| Formula | Space group | Case | Method | Remark | Harmonic mean of the directional hole effective masses [m_0] |
|---|---|---|---|---|---|
| ScBi2FeO6 | R3 | +2.4% uniaxial strain along [0001], other dimensions held | DFT (PBEsol) | doubtful | 3.027 |
| W2MoO9 | Cmmm | - | revTPSS | doubtful: the gap is so narrow that the bands may be inverted | 1.841 |
| YGa2N3 | P3m1 | - | DFT (PBE) | doubtful | 1.125 |
| CsMgF3 | Pm-3m | -3% uniaxial deformation along [111] | r2SCAN meta-GGA | - | 1.202 |
| TiSiC2 | P6_3mc | (0001) in-plane biaxial strain of +3% | DFT (PBEsol) | doubtful | 0.942 |
| ordered In0.25Al0.75As | Pm | at p = 0.5 GPa | DFT-LDA | - | 0.201 |
| PtSe2 | - | sheet, -1.2% uniaxial strain in its plane, at right angles to a shortest lattice vector | GLLB-SC | - | 1.317 |
| h-BN | P6_3/mmc | (0001) in-plane biaxial strain of -2% | GFN1-xTB (tight binding) | doubtful | 1.204 |
| α-CsPbI3 | Pm-3m | - | r2SCAN meta-GGA | - | 0.155 |
| Al2NP | P-6m2 | - | PBE+D3(BJ) | doubtful | 1.210 |
| YScIn2N4 | Pmm2 | +1.6% uniaxial deformation along [100] | DFT (PBE) | doubtful | 0.738 |
| ordered Hf0.25Zr0.25Ti0.5O2 | Pm | (001) in-plane biaxial strain of +0.8% | PBE+U | doubtful | 2.622 |